crystal  symmetry  case  theory  remark  result
cyclo[CH(O)CH2CH2CHCHCH2CH2CH]_ad + O_ad → cyclo[CCH2CH2CH(O)CHCH2CH2CH]_ad + OH_ad on the (0001) surface of Ru  -  -  harmonic transition-state theory on optB88-vdW//rev-vdW-DF2  the same calculation in rev-vdW-DF2 missed its lab check on barriers  log10 of the forward rate constant in s⁻¹ at 200 °C, per site at unit coverages 1.0; log10 of the forward rate constant in s⁻¹ at 300 °C, per site at unit coverages 3.2; log10 of the forward rate constant in s⁻¹ at 400 °C, per site at unit coverages 4.7; 300 °C reverse rate constant per site at unit coverages, log10(k/s⁻¹) 5.1
wurtzite zinc monoxide  P6_3mc  substitutional arsenic impurity at the oxygen site, neutral defect, S = 1/2, concentration 1 × 10²⁰ cm⁻³, directionally averaged  PBEsol (partly with r²SCAN force constants) + T-matrix and Boltzmann transport  the same calculation in r2SCAN missed its lab check; leaves out scattering by the defect's spin or reorientation; sensitive to a small gap between the defect's levels  LTC at room temperature with the defect modelled solely by its mass difference ΔM 40.8 W m-1 K-1; lattice thermal conductivity at room temperature with defect scattering from force-constant changes only 24.9 W m-1 K-1
Ni3Sn-type La3Al  P63/mmc  r2SCAN structure  r²SCAN + spin-orbit coupling + Boltzmann transport with a constant mean free path  the same calculation in r2SCAN missed its lab check; a component's sign depends on the scattering that is assumed  ordinary Hall coefficient R_0 at 295 K in a weak field parallel to a (negative for electron-like carriers) -0.495 ×10⁻¹⁰ m³/C; initial slope dρ_H/dB of the ordinary Hall resistivity at 295 K for B ∥ c (negative if electron-like) -2.34 ×10⁻¹⁰ m³/C; direction-averaged ordinary low-field Hall coefficient R_H at 295 K (negative for electrons) -1.11 ×10⁻¹⁰ m³/C
H-covered Si(111) with one adatom bound to each topmost Si  -  etch step (*Si)GeF3 + HCl(g) → *SiH + GeClF3(g) (HCl breaking the last Ge-Si back bond), A_cell = 1.15 nm²  HSE06-D3(BJ)//r²SCAN+rVV10  its k-points omit Γ, so the gap may be too wide  lowest unoccupied orbital energy ε_LUMO of the slab relative to E_vac (post-step, any volatile product removed) -3.45 eV
amorphous HfO2 with 6.7 OH per nm²  -  reaction O-H* + MoCl5 → O-MoCl4* + HCl at a full inhibitor layer of bis(dimethylamino)dimethylsilane (bound by SiMe2(NMe2)2 + H* → SiC4H12N* + C2H7N; 1.7 per nm²), 1.19 nm² cell  rev-vdW-DF2//r²SCAN+rVV10  not checked against measurements; includes a rearrangement of the surface; one patch of a glass that a learned potential made  net reaction energy with reactants and products at infinite separation 0.13 eV
molybdenum (Mo)  Im-3m  stretched along [221], otherwise unconstrained  r2SCAN meta-GGA  past the first instability in r2SCAN  true stress at 22.5% tensile strain 33.4 GPa; true stress at 25% tensile strain 34.2 GPa; true stress at 27.5% tensile strain 33.2 GPa
a-SiO2 slab with 4.1 surface OH per nm²  -  inhibitor layer of ethanol (bound by EtOH + OH* → C2H5O* + H2O), in-plane cell area 1.45 nm²  HSE06-D3(BJ)//r²SCAN+rVV10  r2SCAN+rVV10 missed its lab check on layers' densities and losses; one patch of a glass that a learned potential made; the slab has a lower form; this layer may not form  saturation packing density, limited by available sites or by a loss of over 0.5 eV in energy gain relative to the first molecule 3.4 molecules per nm²
polar orthorhombic (Pca21) HfO2 with Te on 3.12% of the cation sites  -  stress-free, one quasi-random Hf31TeO64 cell, uniform polarization reversal with the polar and spacer layers swapping roles  r2SCAN meta-GGA  not checked against measurements  polarisation switching barrier 61.2 meV per formula unit; energy of the polarization-reversed state with respect to the starting state, for a fixed dopant arrangement 0.0 meV per formula unit; half the switched polarization along c 49.9 μC/cm2
zinc-blende GaAs  F-43m  interstitial Mo, charge 0  r2SCAN meta-GGA  such values missed their lab check; one k-point can split like atoms by about 0.3 eV  initial-state As 3d core-level shift (CLS) in binding energy vs. pristine bulk, mean over 6 atoms 2.9 Å from the defect centre -0.01 eV; initial-state As 3d core-level shift (CLS) in binding energy vs. pristine bulk, mean over 4 atoms 5.0 Å from the defect centre 0.09 eV
interstitial Ru atom in Si-rich hydrogenated amorphous silicon nitride (a-SiN:H) containing 13 at.% H  -  charge state +2, E_F at midgap, averaged over the lowest-energy site of each cell  PBEsol on r²SCAN geometries  not checked against measurements; the glass is a bond-switching model  solution energy with bulk ruthenium as the reference state 2.40 eV; insertion energy relative to an isolated Ru atom -5.37 eV
amorphous mixed oxide of indium, gallium and zinc in the atomic proportions 3:1:1  -  In atom (bonded to 5 O at 2.08 to 2.21 Å), defect-free, melt-quenched sample 1  LAK on r²SCAN geometries  such values missed their lab check, which had only other elements; a learned potential made the glass  ¹¹⁵In quadrupolar coupling constant C_Q 160 MHz
the gas-phase ion-pair formation e⁻ + SbBr → Sb⁺ + Br⁻ + e⁻  -  -  B2GP-PLYP-D3(BJ)//ωB97X-D3(BJ)  not checked against measurements; an atom's spin-orbit lowering may be too small  0 K thermochemical threshold energy 7.99 eV
amorphous In-Zn oxide (In:Zn = 1:3)  -  In atom (bonded to 6 O; 3.30 Å from the defect) at an O vacancy holding two H (charge 0; as two H on metals; the missing O was bonded to 2 In and 2 Zn; nearest metals Zn at 1.9 Å, Zn at 2.3 Å, In at 2.4 Å, In at 2.6 Å and Zn at 2.7 Å)  r2SCAN meta-GGA  such values missed their lab check, which had only other elements; a learned potential made the glass; includes a lasting rearrangement of the glass; the sign means little, as η is near 1  ¹¹⁵In quadrupolar coupling constant C_Q -120 MHz; quadrupolar asymmetry parameter η_Q 0.99
(111) face of bare platinum  -  ordered monolayer of the thiol C4H10S (R-SH → RS* + ½ H2, R = butyl), molecular coverage 4.28 nm⁻², 2 per periodic cell  rev-vdW-DF2  this kind of calculation missed its lab check; such changes were mostly too negative  ΔΦ -2.24 eV
TiIrSi  Pnma  r2SCAN-relaxed structure, b < a < c  r²SCAN + spin-orbit coupling + Boltzmann transport with a constant relaxation time  the same calculation in r2SCAN missed its lab check on Hall coefficients for a constant mean free path; a component's sign depends on the scattering that is assumed  ordinary Hall coefficient R_0 at 295 K in a weak field parallel to a (negative for electron-like carriers) -0.993 ×10⁻¹⁰ m³/C; ordinary low-field Hall coefficient R_H for B ∥ b at 295 K (negative for electrons) -1.93 ×10⁻¹⁰ m³/C; initial slope dρ_H/dB of the ordinary Hall resistivity at 295 K for B ∥ c (negative if electron-like) -1.64 ×10⁻¹⁰ m³/C; direction-averaged ordinary low-field Hall coefficient R_H at 295 K (negative for electrons) -1.52 ×10⁻¹⁰ m³/C
amorphous Ta2O5 sandwiched between TiN(001) electrodes with 5.2 additional O atoms/nm²  -  mean line of the regular O atoms 3 to 5.5 Å from the metal in the amorphous Ta2O5 in a stack  LAK ΔSCF on r²SCAN geometries  one small model of the interface; the oxide's binding energies are probably too high  BE(O 1s) from the Fermi level after calibration against a single measured line 530.43 eV
SrAuSi3  I4mm  r2SCAN-relaxed structure  DFT (PBEsol)  -  areal ballistic conductance for transport normal to the (001) plane 0.196 ×10¹⁵ S/m²; areal ballistic conductance for transport normal to the (100) plane 0.500 ×10¹⁵ S/m²; areal ballistic conductance for transport normal to the (110) plane 0.518 ×10¹⁵ S/m²; areal ballistic conductance for transport normal to the (101) plane 0.469 ×10¹⁵ S/m²; areal ballistic conductance for transport normal to the (111) plane 0.499 ×10¹⁵ S/m²
acid dissociation [Zn(H2O)6]²⁺ ⇌ [Zn(OH)(H2O)5]⁺ + H⁺ in water  -  -  ωB97M-V/SMD//B3LYP-D4 with 12 explicit outer waters plus a DLPNO-CCSD(T) correction found without them  the same calculation in ωB97M-V/SMD missed its lab check; the method's mean absolute error on like measurements is 1.9 log units  pKa (25 °C) 7.2
reaction Rh(C2H4)2(Cp)* → Rh(cyclo[CCHCHCHCH])(C2H4)2* + H* on Rh(111) precovered with 5.1 O per nm²  -  slab cell with a surface area of 1.57 nm²  rev-vdW-DF2  -  C-H bond length in the transition state (breaking bond) 1.64 angstrom; absolute value of the transition-state imaginary frequency, frozen slab 749 1/cm; net adsorbate charge at the transition state from Bader analysis 0.34 e; E_ZPE(TS) − E_ZPE(IS) -0.20 eV
wurtzite GaN  P63mc  vacancy of Ga next to a vacancy of N, charge +3, spin 3/2, about Cs symmetry, nucleus: Ga with 4 N at 1.93 to 1.95 Å, 1.93 Å from the atom with the most spin, mean of 2 alike  HSE06 hybrid DFT  a state with opposed spins is lower; the ground state is unsure; the isotropic part lacks core polarization  gallium-69 contact hyperfine constant -37.5 MHz; ⁶⁹Ga anisotropic hyperfine parameter b (A∥ = a + 2b) -0.45 MHz
RuOF3⁺ + F + 2e⁻ channel in electron ionization of gaseous RuOF4  -  -  B2GP-PLYP-D3(BJ)//ωB97X-D3(BJ)  not checked against measurements  0 K thermochemical threshold energy 13.91 eV
amorphous InGaZnO4 with an areal OH density of 6.9 groups/nm²  -  reaction O-Ta(NtBu)(NEt2)2* + H2O → O-Ta(NtBu)(NEt2)(OH)* + HNEt2 (co-reactant's ligand exchange; following O-H* + Ta(NtBu)(NEt2)3 → O-Ta(NtBu)(NEt2)2* + HNEt2; the grafted Ta is bonded to two O of the surface), in-plane supercell area 1.16 nm²  r²SCAN+rVV10  one patch of a glass that a learned potential made; the reference surface relaxed to a lower form  Ta-O bond length of the newly formed bond in the product 1.93 angstrom
single Mg adatom on suspended graphene with a six-atom vacancy formed by removing one hexagonal ring  -  in its adsorbed configuration  r²SCAN+rVV10  -  Bader charge on the Mg atom 1.61 e; atomic moment of magnesium by Hirshfeld analysis 0.00 μB; total magnetisation 0 μB; shortest magnesium–carbon distance 2.13 angstrom
clean (111) surface of copper  -  surface Cu atom (bonded to 9 Cu, and to O of the adsorbate; 0.1 Å above the adsorbate-free surface's top heavy atom) beside intact adsorbed SiMe3(OMe), surface coverage 1.14 nm⁻²  PBEsol ΔSCF on r²SCAN+rVV10 geometries  its lab check passed, but had no case like this  Cu 2p3/2 core-electron binding energy (CEBE) from E_F on a scale anchored to one measured line 932.40 eV; Cu 2p3/2 core-level shift with respect to the substrate line -0.42 eV
FCC Ir (111)/BCC Ta (110) (4 atomic layers)/FCC Ir (111) stack  -  films in order from the bottom, supercell of 6/5/6 surface cells, strained ≤ 0.9% to match, close-packed rows of each film at 19° then 19° to those of the film below, lower and upper leads as twin variants  PBEsol + Landauer transport  the same calculation in r2SCAN missed its lab check on sharp joins of pure metals; an idealized interface  specific resistance 1.41 fΩ m²; mean electron reflection probability 73.1 %; Landauer G/A 0.5164 ×10¹⁵ S/m²
gallium zinc oxide (amorphous, 1 Ga per 5 Zn)  -  Zn atom (bonded to 4 O; to 3 O without the defect; 3.78 Å from the defect) at an O vacancy (charge 0; the missing O was bonded to 4 Zn; nearest metals Zn at 1.5 Å, Zn at 1.6 Å, Zn at 2.3 Å, Zn at 2.4 Å and Zn at 3.6 Å)  r2SCAN meta-GGA  such values missed their lab check; a learned potential made the glass  ⁶⁷Zn quadrupole coupling C_Q (eQV_zz/h) 40.3 MHz; quadrupolar asymmetry parameter η_Q 0.75
Pca21-phase HfO2 with silicon on 3.12% of its cation sites and charge-uncompensated vacancies on 3.12% of its O sites  -  fully relaxed, single Hf31SiO62 SQS  DFT-LDA  not checked against measurements  mean strain-clamped static permittivity, electronic plus ionic 21.7; ⟨ε_∞⟩ 5.65; static dielectric constant along the long a axis at fixed strain 19.5; strain-clamped static dielectric constant ε_bb 23.7; static dielectric constant along the polar c axis at fixed strain 21.8
the gas-phase protolysis Rh(acac)(cod) + HCOOH → Rh(HCOO)(cod) + Hacac  -  Hacac: acetylacetone (enol), acac: acetylacetonate, cod: 1,5-cyclooctadiene  ωB97M-V//ωB97X-D3(BJ)  -  Eckart transmission coefficient for the highest-energy transition state at 100 °C 1; Eckart transmission coefficient for the highest-energy transition state at 200 °C 1; Eckart transmission coefficient for the highest-energy transition state at 300 °C 1; Eckart transmission coefficient for the highest-energy transition state at 400 °C 1
B1-phase AlN with Zr occupying 12.5% of the cation sites and 4.17% of the cation sites vacant for charge compensation  -  fully relaxed, single Al40Zr6N48 SQS  r2SCAN meta-GGA  not checked against measurements  a 4.142 angstrom
β-trisilicon tetranitride  P6_3/m  substitutional sulfur impurity at the nitrogen site, 3-fold Si-coordinated N site, mean distance 1.73 Å, total magnetic moment 0 μB for q = +1 and 1 μB for q = 0  DD-r²SCAN  one charge is never the lowest (negative U)  ΔQ (+1/0) 4.71 amu^½ Å; max. atomic displacement, +1/0 0.82 angstrom
dissociation of an isolated SiFBr2 molecule into SiFBr and Br⁻ upon capture of a free electron  -  -  CCSD(T)//ωB97X-D3(BJ)  not checked against measurements  0 K thermochemical threshold energy -1.26 eV
RP-structured Sr2TiO4  -  (001) film at +3% biaxial strain, space group Fmm2  r²SCAN+rVV10  not checked against measurements; functionals give different space groups  proportion of the valence band edge derived from oxygen states 0.98; normalised weight w_Ti at the conduction band edge 0.91; normalised weight w_O at the conduction band edge 0.05